cassiterite (SnO2), Al incorporated on the Sn sublattice neighboring In incorporated on the Sn sublattice, charge -1, spin 1/2, about Cs symmetry, nucleus: Sn with 6 O at 2.06 to 2.10 Å, 3.56 Å from the atom with the most spin by HSE => spin density integrated over the atom's Voronoi cell -0.001 electrons
the reaction SiH2Cl2* → SiHCl2* + H* on Ru/Si-terminated CsCl-type RuSi(110) precovered with 7.2 Cl per nm², 0.97 nm² cell by rev-vdW-DF2 (remark: this method missed its lab check on clean surfaces' barriers; the layer rearranges into a higher form than its reference, and a lower one may exist; an adsorbed state may be short-lived; the surface itself rearranges) => E_a,rev (from separately adsorbed products) 0.34 eV
fluorinated monoclinic HfO2(-111), with 18.3 F per nm², Cl atom (bonded to Al, and to Hf of the surface) of intact adsorbed AlMe2Cl, coverage 0.76 per nm² by r2SCAN+rVV10 (remark: the surface is metastable, as it has a lower form; a bond of the surface opens) => Cl–Al bond length 2.31 Å, Cl–Hf(surf) bond length 2.66 Å, z − z(top heavy atom of the adsorbate-free surface) 0.5 Å
am-InGaZnO4, O atom (bonded to 1 In and 2 Ga; 3.14 Å from the defect) at an O vacancy holding one H (charge -1; as H on metal; the missing O was bonded to 2 Ga and 1 Zn; nearest metals Ga at 1.5 Å, Ga at 1.5 Å, Zn at 2.0 Å, Zn at 3.8 Å and In at 3.8 Å) by r²SCAN (remark: such values missed their lab check; a learned potential made the glass; metals trap two of the electrons, and in HSE06 such forms are almost never as stable as charge +1) => NQCC C_Q for ¹⁷O 5.77 MHz, asymmetry parameter η of the electric field gradient tensor 0.50